| formula | symmetry | system | functional | remark | electron-phonon interaction constant lambda | electron MFP at 300 K [nm] | measured |
|---|---|---|---|---|---|---|---|
| B2 ScMg | Pm-3m | - | PBEsol | - | 0.337 | 4.191 | - |
| C15 ZrZn$_{2}$ | Fd$\bar{3}$m, cubic | - | PBEsol | - | 0.731 | 1.775 | - |
| Ta2Si | I4/mcm | +3% biaxial strain in the (110) plane | PBEsol | - | 0.452 | 4.143 | - |
| HfAl3 | Pm-3m | on the lattice of HfIr3 | PBEsol | - | 0.290 | 15.32 | - |
| Heusler TiRu2Al | Fm-3m | - | r²SCAN | - | 0.520 | 4.010 | - |
| NaTl-type LiZn | Fd-3m | +5.4% shear strain between [001] and [110] | PBEsol | - | 0.438 | 11.50 | - |
| Ag | - | sheared by +4.5% between the [110] and [001] axes | r²SCAN | - | 0.142 | 49.11 | unstrained Ag (Fm-3m): electron–phonon coupling constant 0.1 (point-contact (transport-like) lambda, free-electron model, point-contact spectroscopy) |
| V | Im-3m | - | r²SCAN | doubtful | 2.124 | 1.258 | electron–phonon coupling constant 0.6 (empirical, from tunnelling, Tc and specific heat) |